PET-MAD-S 1.6 (machine-learned potential) run on Sc₃CoC₄ (space group #71), under biaxial strain of +4.5% in the (001) plane, other dimensions fixed finished: energy relative to the unstrained structure = 54.13 meV atom⁻¹, average in-plane stress (σ_xx + σ_yy)/2 (tensile > 0) = 16.33 GPa
SevenNet-l3i5 (machine-learned potential) run on ordered PdGe₀.₂₅Si₀.₇₅ (space group #6), ε_biax = -3% in the (010) plane finished: energy relative to the unstrained structure = 8.873 meV atom⁻¹, average in-plane stress (σ_xx + σ_yy)/2 (tensile > 0) = -2.936 GPa
r2SCAN+rVV10 run on HfGe₂SiO₈ (space group #6), under biaxial strain of +1.6% in the (001) plane, other dimensions fixed (remark: doubtful: it includes the strain energy of another functional's geometry) finished: energy relative to the unstrained structure = 15.24 meV atom⁻¹
PET-OMat-S (machine-learned potential) run on CsMnCl3 (space group R-3m), +3% uniaxial strain along [1-100], other dimensions held (remark: not the ground state) finished: energy relative to the unstrained structure = 2.350 meV atom⁻¹, uniaxial tensile stress (negative in compression) = 0.828 GPa
PBE run on ordered Ga₀.₂₅Al₀.₇₅N (space group #215), under biaxial strain of -3% in the (001) plane, other dimensions fixed finished: energy relative to the unstrained structure = 28.86 meV atom⁻¹, average in-plane stress (σ_xx + σ_yy)/2 (tensile > 0) = -14.49 GPa
rigid-ion Morse (force field) run on Ba₂CaTi₃O₉ (space group #38), ε_biax = +1.5% in the (001) plane (remark: doubtful) finished: energy relative to the unstrained structure = 5.793 meV atom⁻¹, average in-plane stress (σ_xx + σ_yy)/2 (tensile > 0) = 4.892 GPa
PET-OMAD-S (machine-learned potential) run on YNiC₂ (space group #38), ε_biax = -1% in the (001) plane finished: energy relative to the unstrained structure = 1.981 meV atom⁻¹, average in-plane stress (σ_xx + σ_yy)/2 (tensile > 0) = -2.800 GPa
rev-vdW-DF2 run on Pd2Se3S (space group P21), -0.5% uniaxial strain along [010] finished: energy relative to the unstrained structure = 0.182 meV atom⁻¹, uniaxial tensile stress (negative in compression) = -0.684 GPa
GFN1-xTB (tight binding) run on NbRu₃O₈ (space group #148), -2.4% uniaxial strain parallel to [11̄00] finished: energy relative to the unstrained structure = 1.827 meV atom⁻¹, uniaxial tensile stress (negative in compression) = -3.157 GPa
CHGNet 0.3.0+D3(BJ) (machine-learned potential) run on LaBiAl₂O₆ (space group #155), ε_biax = -1.5% in the (0001) plane finished: energy relative to the unstrained structure = 4.444 meV atom⁻¹, average in-plane stress (σ_xx + σ_yy)/2 (tensile > 0) = -4.415 GPa
SevenNet-0 (machine-learned potential) run on Fe₄Co (space group #69), under biaxial strain of +2% in the (001) plane, other dimensions fixed (remark: doubtful: it relaxed to a cell whose proportions differ from the given one's by over 8%) finished: energy relative to the unstrained structure = 5.339 meV atom⁻¹, average in-plane stress (σ_xx + σ_yy)/2 (tensile > 0) = 2.608 GPa
GFN1-xTB (tight binding) run on CoNi3GeSi3 (space group Pm), +2.4% biaxial strain in the (001) plane (remark: doubtful: it relaxed to a cell whose proportions differ from the given one's by over 8%) finished: energy relative to the unstrained structure = 7.030 meV atom⁻¹, average in-plane stress (σ_xx + σ_yy)/2 (tensile > 0) = 3.542 GPa